Calculated properties

- a-InGaZnO4 model prepared by cooling at 3 K/ps, O atom (neighbours Ga at 1.81 Å (which has 4 O), Zn at 1.98 Å (4 O), In at 2.10 Å (5 O); 3.25 Å from the defect) at an O vacancy (charge +1; the missing O was bonded to 2 In and 1 Ga; nearest metals Ga at 1.7 Å, In at 1.9 Å, In at 2.4 Å, Zn at 3.2 Å and Zn at 3.3 Å): HSE06 on r2SCAN geometries (remark: a learned potential made the glass; this form is never the stable one in HSE06) site-projected s spin magnetisation (PAW sphere) 0.005 electrons, l = 1 projected spin population in the atom's PAW augmentation sphere 0.059 electrons